Crystal & System & Functional & Remark & Effective coordination number (ECoN) of cation layer 1, counted from the surface (average of the two surfaces) \\
\hline
substrate-free HfO$_{2}$ film with a thickness of 6 cation layers, cut parallel to the (010) plane of the polar Pca21 crystal & polar axis c, with 2 × (O replaced by NH) on each face per 26 Å² cell & r²SCAN+rVV10 & not checked against measurements & 5.7 \\